Within rev-vdW-DF2, CO$_2$ adsorbed on the Rh (111) facet is found to have a O-C bond length within the adsorbate of 1.17 Å.